Computed values

Q: What does r2SCAN+rVV10 give for S₈SnTa₂Ti (space group P-1) (remark: doubtful: it includes the strain energy of another functional's geometry)?
A: The heat of formation is -1.12 eV/atom.

Q: What does TPSS give for C₂V₂W (space group R-3m)?
A: The heat of formation is -0.30 eV/atom.

Task: estimate the LDA result for AsIn₇N₂P₄ (space group R3m) (remark: doubtful: it includes the strain energy of another functional's geometry).
Answer: heat of formation -0.06 eV/atom

Q: What does LDA give for tetragonal AgGaS₂?
A: The heat of formation is -0.59 eV/atom.
Experimentally, it has a formation enthalpy of -0.7846 eV/atom (298 K, EMF).

Task: estimate the PET-OMat-S (machine-learned potential) result for InGa4AlP6 (space group P3m1).
Answer: heat of formation -0.41 eV/atom

Q: What does SCAN give for IrCo3GeSi3 (space group R3) (remark: doubtful: it includes the strain energy of another functional's geometry)?
A: The heat of formation is -0.47 eV/atom.

Q: What does HSE give for AgHg2InS4 (space group I-42m)?
A: The heat of formation is -0.41 eV/atom.

Q: What does LDA give for Ba₂Cl₆RbTl (space group R3)?
A: The heat of formation is -2.22 eV/atom.